First-principles data

With DFT-r2SCAN, we obtain for NbRu3C in Pm-3m, no. 221 a magnetic moment per atom of 0.00 μB per atom.

With Boltzmann equation in r2SCAN, with Si's mass set to 72.6, we obtain for TiSi2O6 in C2/c (temperature: 300, grain: 20, mass of: Si, mass: 72.6) an average lattice thermal conductivity at 300 K for a grain size of 20 nm (BTE, r2SCAN, atomic mass of one element modified) of 4.15 W/(m K).

With DFT-r2SCAN, we obtain for NiCr2S4 in C2/m, no. 12 a mass density of 4.28 g/cc, an energy relative to competing phases of 10 meV atom⁻¹ and a cohesive energy (E_coh) of 4.24 eV atom⁻¹.

Calculations on Ca3N2 (calcium nitride) in Ia-3, no. 206 with DFT-r2SCAN yield an elastic shear modulus of 36 GPa and an elastic modulus (E) of 93 GPa.

With DFT-r2SCAN, we obtain for WRh3 in P63/mmc, no. 194 a mass density of 14.56 g/cc, an energy relative to competing phases of -47 meV atom⁻¹, a cohesive energy (E_coh) of 6.35 eV atom⁻¹ and a density of states at the Fermi energy of 0.77 per eV per atom.

With r2SCAN+rVV10, we obtain for TlLaS2 in R-3m, no. 166 a heat of formation of -1.74 eV atom⁻¹.

With DFT-r2SCAN, we obtain for K3GaO3(021) in C2/m, no. 12 a surface energy of 0.51 J/m2.

With r2SCAN+rVV10, we obtain for PtAu2Sn4(10-14) in R-3m, no. 166 an electron work function of 4.47 eV.

With DFT-HSE06, we obtain for double perovskite LiSm2OsO6 a κ-weighted median phonon MFP (HSE06, BTE, 300 K) of 33.4 nm and a fraction of the scattering of heat-carrying phonons arising from four-phonon (4ph) processes in an HSE06 Boltzmann transport calculation at 300 K of 8.6 %.

Calculations on RhGa5 in I4/mcm, no. 140 with Meep, on r2SCAN yield a dense-line contrast of the mask of 91.8 % and a mask-induced best-focus difference between two pitches of 13.9 nm.

Calculations on Zn4B6O13 in I-43m, no. 217 with DD-RSH-CAM with spin-orbit coupling yield a calculated DD-RSH-CAM direct–fundamental gap difference Eg,dir − Eg of 0.20 eV.

With Meep, on r2SCAN with the gap of VASP's G0W0 from r2SCAN, we obtain for Sr2MnO4 in I4/mmm, no. 139 (gap: G0W0, wavelength: 248, period: 100, width: 30, height: 150) a wire-grid extinction ratio (ER) at λ = 248 nm of 23.1 dB and a WGP transmission T (λ = 248 nm) of 50 %.

With DFT-r2SCAN, we obtain for MgZrSb in I4/mmm, no. 139 a mass density of 5.59 g/cc, an energy relative to competing phases of 48 meV atom⁻¹, a cohesive energy (E_coh) of 3.91 eV atom⁻¹ and a density of states at the Fermi energy of 0.47 per eV per atom.

With DFT-r2SCAN, we obtain for Ta2Pd3Se8 in Pbam, no. 55 (temperature: 600, carriers: electrons, doping: 19) a ratio of the maximum n-type power factor along the best axis to the worst-axis power factor at the same carrier concentration (AMSET, 600 K) of 8.5, a peak n-type ZT at 600 K with an assumed lattice thermal conductivity of 1.26, an electron deformation potential of 0.8 eV and an ε∞ used in AMSET of 13.0.

With r2SCAN's bands fitted to HSE06's (with spin-orbit coupling), we obtain for Cu2Ga2SeS3 in C2 an Eg of the adopted band structure in HSE06 with spin-orbit interaction of 1.93 eV.

With r2SCAN, with independent particles, we obtain for Nd3Pd6Sb5 in Pmmn, no. 59 a k_film(365 nm) of 2.23 and a thin-film refractive index (n) at λ = 365 nm of 2.36.

With DFT-r2SCAN, we obtain for C14 Nb2Co3Si a width of the photon-energy interval showing hyperbolic behaviour of 0.00 eV, a C*ab of 2, a L* of 80.4, an a* (+ red, − green) of -1, a color coordinate b* of -1 and a lowest of the three principal plasma energies of 2.15 eV.

Calculations on Hg8Bi(001) in P-1, no. 2 with r2SCAN+rVV10 (remark: perhaps lowered by a distortion) yield a surface energy of 0.52 J/m2.

With DFT-r2SCAN, we obtain for LuZr2N3(105) in Immm, no. 71 a surface energy of 1.93 J/m2.

With r2SCANh, we obtain for P2Te3O11 in P21/c a calculated band gap of 4.84 eV.

Calculations on Mg2HgZnS4(103) in I-42m, no. 121 with DFT-r2SCAN yield a surface energy of 0.68 J/m2.

With Boltzmann equation in r2SCAN+U, we obtain for murdochite-type Ni6MnO8 in Fm-3m a proportion of κ_lat due to intermode phonon tunnelling at 300 K (Boltzmann transport, r²SCAN+U) of 3.00 % and a mean phonon Γ/ω at 300 K (r2SCAN+U BTE) of 1.60 %.

With HSE06, on the structure from r2SCAN+U, we obtain for In3MoO7 in P21 an optical dielectric constant of 5.05.

With Meep, on r2SCAN, we obtain for Sr2Rh3Sb in R-3m a dense-line contrast of the mask of 96.7 % and a mask-induced best-focus difference between two pitches of 8.0 nm.